DFT results

[DFT-r2SCAN] tetragonal Co2HfMg (space group P4/mmm): avg. Bader vol. (Mg) = 5.2 Å^3, avg. Bader vol. (Hf) = 14.4 Å^3, avg. Bader vol. (Co) = 19.4 Å^3
[DFT-r2SCAN] hexagonal GeNi (space group P6/mmm): interband ε_2 at 0.5 eV = 90, interband ε_2 at 0.75 eV = 42, interband ε_2 at 1 eV = 27, interband ε_2 at 1.25 eV = 22, interband ε_2 at 1.5 eV = 22, interband ε_2 at 2 eV = 15
[r2SCAN+rVV10] monoclinic CeCl8Li2Sr (space group P2/m): hole effective mass at 12 degrees from the crystallographic a direction = 6.0 m0, m* of holes at 12° from the normal to (001) = 20 m0
[DFT-r2SCAN] trigonal AgPd2Te3 (space group P-3m1): DOS at the Fermi level (SOC included) = 0.17 per eV per atom
[r2SCAN with spin–orbit coupling] orthorhombic AgAlAs2Cs2 (space group Ibam): hole-band spin splitting = 0.00 meV, spin-splitting parameter α of the valence band = 0.00 eV Å, spin splitting of the conduction band = 0.00 meV, spin-splitting coefficient α for conduction electrons = 0.00 eV Å
[r2SCAN+rVV10] Tc2SeS3 (space group P-1): hole DOS mass m_dh = 2.4 m0, VB effective density of states at room temperature = 9e+19 cm⁻³, energy separation ΔE to the next valence band = 0.26 eV
[DFT-r2SCAN] tetragonal CaNb2Ru3 (space group P4/mmm): real relative permittivity (n² − k²) at 633 nm = 6.8, imaginary part of the relative permittivity at 633 nm = 28
[DFT-r2SCAN] orthorhombic Mn4Ni5Si3 (space group Amm2): orbital-resolved DOS at E_F for Mn 3d (eV⁻¹ per Mn atom) = 0.40, orbital-resolved DOS at E_F for Ni 3d (eV⁻¹ per Ni atom) = 0.50, orbital-resolved DOS at E_F for Si 3p (eV⁻¹ per Si atom) = 0.27